[DFT-HSE06] C₁₄H₁₃Cl₂NO₄ [P1̄]: theoretical minimum direct band gap = 5.15 eV, theoretical fundamental gap including spin–orbit effects = 5.15 eV
[DFT-r2SCAN] La₂RhN₃ [Immm]: L* (CIELAB colour) = 64, CIELAB a* (+ red, − green) = 0.00, colour coordinate b* = -4, CIELAB chroma C* = 4
[DFT-r2SCAN] Mg₂Au₉Zn₃ [C222]: zz component of the Mg electric-field-gradient tensor in its principal axis system = 1.38 ×10²¹ V/m², Mg-site field-gradient asymmetry parameter = 0.05, Mg NQCC (absolute value) = 6.65 MHz, highest NQR transition frequency for Mg = 1.99 MHz
[r²SCAN+rVV10] C₁₂H₈N₂O₅ [C2/c]: mean Bader effective charge Q_B of C = 0.13 e, mean Bader effective charge Q_B of H = 0.13 e, mean Bader effective charge Q_B of O = -0.64 e, mean Bader effective charge Q_B of N = 0.33 e